compound & space group & case & measured & theory & result \\
\hline
Mn2Co8Ir10B & R3m & - & - & r2SCAN & shear modulus 136 GPa; Young's modulus (Y) 345 GPa \\
La$_{2}$Te$_{3}$ & #70 & - & - & r2SCAN+rVV10 & shear modulus 15 GPa; Young's modulus (Y) 39 GPa \\
Ga$_{16}$AlSn$_{7}$O$_{39}$F & #6 & (10$\bar{1}$) slab & - & r2SCAN & surface energy per unit area 1.06 J/m² \\
ScTa$_{2}$AlB$_{4}$ & #194 & (10$\bar{1}$6) slab & - & r2SCAN & surface energy per unit area 2.89 J/m² \\
Pd$_{4}$Si & #65 & - & Pd4Si (amorphous): shear modulus 35 GPa, Young's modulus 88 GPa & r2SCAN & shear modulus 57 GPa; Young's modulus (Y) 154 GPa \\
TiPdPt$_{2}$ & #123 & (110) slab & - & r2SCAN & surface energy per unit area 2.27 J/m² \\
Lu$_{3}$V$_{7}$SbSiO$_{24}$ & #1 & - & - & HSE06 & formation enthalpy -2.65 eV atom⁻¹ \\
KTi9Sn2Bi3 & C2/m & - & - & r2SCAN+rVV10 & magnetic moment 0.00 μ_B/atom \\
AgInSn$_{2}$Se$_{2}$S$_{4}$ & #141 & neutral point defect $\mathrm{V_{Ag}}$ & - & r2SCAN & vacancy-induced Δμ$_{tot}$ 0.00 μ_B \\
Ba2PtSe & R-3m & - & - & r2SCAN & magnetic moment 0.00 μ_B/atom \\
NaAcS2 & R-3m & - & - & r2SCAN+rVV10 & ρ$_{calc}$ 4.84 g/cc; energy above the convex hull of competing phases 6 meV/atom; atomization energy per atom 4.89 eV atom⁻¹ \\
InGa$_{2}$Hf$_{3}$Se$_{9}$ & #162 & - & - & HSE06 & calculated direct gap E$_{g}$^dir 1.56 eV; calculated SOC-corrected band gap 0.95 eV \\
Ru$_{2}$TiSi & #225 & - & - & r2SCAN & formation enthalpy -0.97 eV atom⁻¹ \\
Ga$_{2}$GeTe & #122 & - & - & HSE06+D3 & calculated energy gap 1.27 eV \\
ThZrO$_{4}$ & #227 & - & - & HSE06 & calculated energy gap 5.06 eV \\
Sn$_{4}$W$_{4}$O$_{17}$ & #1 & neutral point defect $\mathrm{V_{O}}$ & - & r2SCAN+U & vacancy-induced Δμ$_{tot}$ 0.00 μ_B \\